According to DFT-r2SCAN, a near-interface Si vacancy at nitrided SiO2 on the polar faces of 4H-SiC (0.6 Å into the 4H-SiC from interface 1, the Si face, (0001), of 4H-SiC against nitrided SiO2, at a site bonded to 3 C + 1 N, Fermi level at the VBM of 4H-SiC, against Si) (remark: one site in one model; the defect moves or rebonds away from this site; not checked against measurements) has a formation energy (charge +2) of 5.26 eV, a formation energy (charge +1) of 6.16 eV and a formation energy (charge 0) of 7.61 eV.

At the optB88-vdW//rev-vdW-DF2 level, rhodium cyclopentadienyl cyclo-CH2CH2CHCHCH2CHCHCH adsorbate on the Rh(100) surface (remark: the same calculation in rev-vdW-DF2 missed its lab check; an adsorbate's ring lies on the surface, and has nearly left its metal) shows a formation energy (against Rh(s), CH4(g) and H2(g)) of 10.89 eV.

According to optB88-vdW//rev-vdW-DF2, CH2C(C)OH adsorbed on the Ir (100) facet (remark: the same calculation in rev-vdW-DF2 missed its lab check) has a formation energy (against CH4(g), H2O(g) and H2(g)) of 2.70 eV.

According to RPBE//rev-vdW-DF2, Ni(dmap) adsorbed on Ni/Si-terminated NiSi(111) precovered with 13.0 Si per nm² (1.54 nm² cell, dmap: 1-dimethylamino-2-propoxide) (remark: the same calculation in rev-vdW-DF2 missed its lab check on clean surfaces; the surface itself rearranges; the search may have missed a lower arrangement of the layer) has a formation energy (against Ni(s), CH4(g), H2O(g), NH3(g) and H2(g)) of 3.88 eV.

According to rev-vdW-DF2, NH2 on the (321) surface of molybdenum precovered with 14.4 NH species per nm² (slab cell with a surface area of 1.11 nm²) (remark: this method missed its lab check on clean surfaces; the search may have missed a lower arrangement of the layer) has a formation energy (against NH3(g) and H2(g)) of -1.32 eV and a change in adsorption energy from the clean surface (positive if weaker) of 0.40 eV.

According to DFT-HSE06, Cl on O's site in amorphous In-Ga-Zn oxide (In:Ga:Zn = 1:4:1) (at an O site originally bonded to Ga at 1.85 Å, Ga at 1.90 Å, Ga at 2.13 Å, Zn at 2.20 Å, Fermi level at the conduction band minimum, against ½Cl2 and ½O2) (remark: a learned potential made the glass; not checked against measurements; one site in one model) has a formation energy (charge +1) of 2.96 eV and a formation energy (charge -1) of 3.27 eV.

According to RPBE//rev-vdW-DF2, NiCl adsorbed on the CH3-precovered (7.5 nm⁻²), Al/Ni-terminated NiAl(110) surface (slab cell with a surface area of 0.94 nm²) (remark: the same calculation in rev-vdW-DF2 missed its lab check on clean surfaces; the layer rearranges into a lower form than its reference; an adsorbed state may be short-lived) has a formation energy (against Ni(s), HCl(g) and H2(g)) of 0.11 eV and a change in adsorption energy from the clean surface (positive if weaker) of 0.33 eV.

According to optB88-vdW//rev-vdW-DF2, CH2 adsorbed on Ru(0001) precovered with 2.5 acac per nm² (1.59 nm² cell, acac: acetylacetonate) (remark: the same calculation in rev-vdW-DF2 missed its lab check on clean surfaces) has a formation energy (against CH4(g) and H2(g)) of 0.71 eV.

At the HSE06+D3(BJ) level, an interstitial H defect in the near-interface region of an amorphous HfO2/monolayer MoS2 stack (0.4 Å into the monolayer MoS2 from interface 2, bonded to 1 O at charge +1, bonded to 1 Hf at charge -1, Fermi level at the VBM of monolayer MoS2, against H2 molecules) (remark: one site in one model; not checked against measurements) shows a formation energy (charge +1) of -2.87 eV, a formation energy (charge 0) of 1.40 eV and a formation energy (charge -1) of 3.15 eV.

At the r2SCAN+rVV10//rev-vdW-DF2 level, Al(CH2CHCH2)(ads) on Ni2Al3(10-11) with Al termination (remark: the same calculation in rev-vdW-DF2 missed its lab check) shows a formation energy (against Al(s), CH4(g) and H2(g)) of 2.59 eV.

According to RPBE//rev-vdW-DF2, SiCH3 adsorbed on Al/Cu-terminated θ-CuAl2(101) (remark: the same calculation in rev-vdW-DF2 missed its lab check) has a formation energy (against CH4(g), SiH4(g) and H2(g)) of 0.49 eV.

According to r2SCAN+rVV10//rev-vdW-DF2, SiH2CH3 adsorbed on Ru/Si-terminated CsCl-type RuSi(110) precovered with 2.1 tmm per nm² (0.97 nm² cell, tmm: trimethylenemethane) (remark: the same calculation in rev-vdW-DF2 missed its lab check on clean surfaces) has a formation energy (against CH4(g), SiH4(g) and H2(g)) of -1.27 eV and a change in adsorption energy from the clean surface (positive if weaker) of -0.01 eV.

According to rev-vdW-DF2, atomic C adsorbed on Ni-terminated δ-Ni2Si(100) (axes b < a < c) precovered with 5.7 CO per nm² (slab cell with a surface area of 1.05 nm²) (remark: this method missed its lab check on clean surfaces) has a formation energy (against CH4(g) and H2(g)) of 2.95 eV and a change in adsorption energy from the clean surface (positive if weaker) of 0.46 eV.

According to DFT-HSE06, H interstitial near the HfSiO4–Si(001) interface (7.9 Å into the Si from interface 2, the lower (001) face of Si against HfSiO4, bonded to 2 Si at charge +1, bonded to 1 Si at charge -1, Fermi level at the VBM of Si, against H2 molecules) (remark: one site in one model; not checked against measurements) has a formation energy (charge +1) of 0.87 eV, a formation energy (charge 0) of 1.70 eV and a formation energy (charge -1) of 2.43 eV.

At the rev-vdW-DF2 level, CH3CC adsorbate on RhSi(011) in the MnP structure type (axis setting b < a < c), Si-terminated and precovered with 15.2 Si atoms per nm² (slab cell with a surface area of 1.58 nm²) (remark: this method missed its lab check on clean surfaces) shows a formation energy (against CH4(g) and H2(g)) of 3.32 eV and a change in adsorption energy from the clean surface (positive if weaker) of -0.32 eV.

At the r2SCAN+rVV10//rev-vdW-DF2 level, Al(CH3)3I on the Al-terminated (110) surface of D0₂₃ ZrAl3 (remark: the same calculation in rev-vdW-DF2 missed its lab check; an adsorbate has partly split) shows a formation energy (against Al(s), CH4(g), HI(g) and H2(g)) of -0.45 eV.